Calculated properties

formula; symmetry; theory; result
tetragonal CoSiZr4; I422; r2SCAN; "mean Bader charge (Zr) 0.82 e; mean Bader charge (Co) -1.42 e; mean Bader charge (Si) -1.87 e"
monoclinic Cs2PaSe3; C2/m; r2SCAN+rVV10; "mean Bader charge (Cs) 0.77 e; mean Bader charge (Pa) 2.12 e; mean Bader charge (Se) -1.22 e"
hexagonal BaGe4Rh6; P-6m2; r2SCAN; "mean Bader charge (Ba) 1.19 e; mean Bader charge (Rh) -0.38 e; mean Bader charge (Ge) 0.27 e"
Rb2RaO2; P21/c; r2SCAN+rVV10; "mean Bader charge (Rb) 0.77 e; mean Bader charge (Ra) 1.44 e; mean Bader charge (O) -1.49 e"
K3PrDy2S6; C2/m; r2SCAN+rVV10; "mean Bader charge (K) 0.80 e; mean Bader charge (Pr) 1.97 e; mean Bader charge (Dy) 1.97 e; mean Bader charge (S) -1.39 e"
RhPd14Sn; Amm2; r2SCAN; "mean Bader charge (Rh) -0.05 e; mean Bader charge (Pd) -0.06 e; mean Bader charge (Sn) 0.93 e"
tetragonal Ga2NiRhSr; I-4m2; r2SCAN; "mean Bader charge (Sr) 1.38 e; mean Bader charge (Ni) -0.36 e; mean Bader charge (Rh) -0.83 e; mean Bader charge (Ga) -0.10 e"
triclinic C14H12O8S4; P-1; r2SCAN+rVV10; "mean Bader charge (C) 0.52 e; mean Bader charge (H) 0.08 e; mean Bader charge (O) -1.18 e; mean Bader charge (S) 0.31 e"
orthorhombic AgPd6Sc5; Immm; r2SCAN; "mean Bader charge (Sc) 1.61 e; mean Bader charge (Pd) -1.30 e; mean Bader charge (Ag) -0.29 e"
orthorhombic MgSe4SnSr; Fdd2; r2SCAN+rVV10; "mean Bader charge (Sr) 1.56 e; mean Bader charge (Mg) 1.65 e; mean Bader charge (Sn) 1.28 e; mean Bader charge (Se) -1.12 e"
tetragonal FeNi2; I4_1/amd; r2SCAN; "mean Bader charge (Fe) 0.42 e; mean Bader charge (Ni) -0.21 e"
cubic Co2MgS4; Fd-3m; r2SCAN; "mean Bader charge (Mg) 1.66 e; mean Bader charge (Co) 0.84 e; mean Bader charge (S) -0.84 e"
orthorhombic AuRhZr2; Amm2; r2SCAN; "mean Bader charge (Zr) 1.67 e; mean Bader charge (Rh) -1.59 e; mean Bader charge (Au) -1.75 e"
rhombohedral Cu2O3; R-3c; r2SCAN; "mean Bader charge (Cu) 1.44 e; mean Bader charge (O) -0.96 e"
orthorhombic InMg6Pd2; Immm; r2SCAN; "mean Bader charge (Mg) 1.41 e; mean Bader charge (Pd) -2.98 e; mean Bader charge (In) -2.47 e"
tetragonal Fe5Mn2V; I4/mmm; r2SCAN; "mean Bader charge (V) 0.84 e; mean Bader charge (Mn) 0.21 e; mean Bader charge (Fe) -0.25 e"